Q: What does optB88-vdW//rev-vdW-DF2 give for deposition of solid Ru from gaseous RuO4 and N2H4 by RuO4 + 8 N2H4 → Ru + 8 NHNH + 4 H2 + 4 H2O, with all other species gaseous (remark: this method missed its lab check, putting depositions too far uphill)?
A: The reaction energy (electronic) is 4.24 eV, the free energy of reaction, ΔGr, at 200 °C and a partial pressure of 1 bar for each gas is -1.98 eV, the free energy of reaction, ΔGr, at 300 °C and a partial pressure of 1 bar for each gas is -2.97 eV and the free energy of reaction, ΔGr, at 400 °C and a partial pressure of 1 bar for each gas is -3.96 eV.

Task: estimate the r²SCAN+rVV10//rev-vdW-DF2 result for the reaction MoH2(EtCp)2(g) + 14 H2O(g) → Mo(s) + 14 CO(g) + 24 H2(g) (remark: this method missed its lab check, putting depositions too far uphill).
Answer: reaction energy (electronic) 27.30 eV, free energy of reaction, ΔGr, at 200 °C and a partial pressure of 1 bar for each gas 7.77 eV, free energy of reaction, ΔGr, at 300 °C and a partial pressure of 1 bar for each gas 4.75 eV and free energy of reaction, ΔGr, at 400 °C and a partial pressure of 1 bar for each gas 1.68 eV